Compound; Symmetry; Functional; Result
Ca2RhAl3; P63/mmc; PET-OMat-S (machine-learned potential); "isotropic shear modulus μ (Hill approximation) 42.29 GPa; VRH-averaged elastic modulus E 104.9 GPa; c11 111.8 GPa; c12 34.92 GPa; c13 45.33 GPa; c33 135.6 GPa"
Ti5Cu; Cmmm; EAM (force field); "isotropic shear modulus μ (Hill approximation) 35.21 GPa; VRH-averaged elastic modulus E 94.76 GPa; isotropic Poisson ratio (VRH) 0.346; v_L (polycrystal) 5.481 km/s; transverse elastic wave velocity in the polycrystal 2.662 km/s; θ_D from elastic constants 347.2 K"
VMoC; P3m1; SevenNet-l3i5 (machine-learned potential); "isotropic shear modulus μ (Hill approximation) 72.37 GPa; VRH-averaged elastic modulus E 194.0 GPa; c11 301.1 GPa; c12 122.4 GPa; c13 169.4 GPa; c33 307.1 GPa"
K4Li2AlGaP4; I222; DFT (PBEsol); "isotropic shear modulus μ (Hill approximation) 20.32 GPa; VRH-averaged elastic modulus E 49.72 GPa; highest Γ-point phonon frequency of the simulation cell 395.1 1/cm; mixing enthalpy with respect to Ibam K2LiAlP2 and Ibam K2LiGaP2 0.788 meV per atom; isotropic Poisson ratio (VRH) 0.224; v_L (polycrystal) 4.883 km/s"